First-principles data

When the point defect Pb_{Ga} (site 3 of 3) in Ga3Al2As4Sb (space group No. 8) (1 in 9) is calculated with DFT (PBEsol), the lattice parameter a is 7.177 Å, the b-axis lattice constant is 4.142 Å, the lattice constant c is 16.89 Å, the average distance from the dopant site to its 4 nearest neighbors is 2.739 Å and the relative change in volume per atom is 2.635 %.
When Cd2SSe (space group No. 31) is calculated with DFT (LDA), the lattice parameter a is 4.163 Å, the b-axis lattice constant is 7.225 Å, the lattice constant c is 6.793 Å, the ρ_calc is 5.459 g/cm3, the mean nearest-neighbor separation is 2.522 Å and the minimum interatomic distance is 2.495 Å.
We ran DFT (PBE) on In2GaAlN4 (space group Pm) and found that its lattice parameter a is 5.469 Å, its b-axis lattice constant is 3.350 Å and its lattice constant c is 5.865 Å.
When HfTiS2Se2 (space group No. 6) is calculated with PBE+D3(BJ), the lattice parameter a is 5.844 Å, the b-axis lattice constant is 3.548 Å, the lattice constant c is 6.142 Å, the ρ_calc is 5.848 g/cm3, the mean nearest-neighbor separation is 2.491 Å and the β (conventional cell) is 90.67 deg.
When In3Ga2Al3P8 (space group Cm) is calculated with DFT (PBEsol), the lattice parameter a is 25.99 Å, the b-axis lattice constant is 3.967 Å, the lattice constant c is 6.879 Å, the ρ_calc is 3.821 g/cm3, the mean nearest-neighbor separation is 2.389 Å and the β (conventional cell) is 95.02 deg.
When Li11Mg (space group No. 187) is calculated with DFT (PBEsol), the lattice parameter a is 3.051 Å and the lattice constant c is 30.66 Å.
We ran DFT (PBEsol) on Co3Ni3P2As4 (space group No. 8) and found that its lattice parameter a is 18.35 Å, its b-axis lattice constant is 3.386 Å and its lattice constant c is 4.975 Å.
When an ultrathin sheet of WS2 is calculated with DFT (PBE), the lattice parameter a is 3.200 Å, the b-axis lattice constant is 5.726 Å, the mean nearest-neighbor separation is 2.428 Å, the distance between the outermost atomic planes is 3.487 Å and the mean nearest-neighbour (NN) distance of sulfur for a coordination number of 3 is 2.452 Å.